Calculated properties

Task: estimate the transition-state theory on ωB97M-V//r2SCAN+rVV10 result for Mo(CO)6 adsorbed on methylated amorphous SiO2 (a model of SiOCH), with 2.8 Si-CH3 and 1.4 OH per nm² (1.45 nm² cell, gas at 10 Pa) (remark: not checked against measurements; one patch of a glass that a learned potential made; the slab may have a lower form).
Answer: log10 of the equilibrium fractional coverage by the intact molecule at 250 °C, ignoring reactions -7.7

Q: What does transition-state theory on r2SCAN+rVV10 give for MoO2Cl2 adsorbed on a full inhibitor layer of 3-hexyne (bound by hexyne → C6H9* + ½ H2; 3.4 per nm²) on bare W(110) slab (1.48 nm² supercell, gas pressure 10 Pa) (remark: not checked against measurements; with estimated vibrations)?
A: The log10 of the equilibrium fractional coverage by the intact molecule at 400 °C, ignoring reactions is -8.8.